DFT results

Cs$_{3}$KAu$_{2}$AsP in No. 6 | PBEsol+D3(BJ) | energy of mixing from Cs3KAu2P2 and Cs3KAu2As2 in the Pm structure 2.414 meV/atom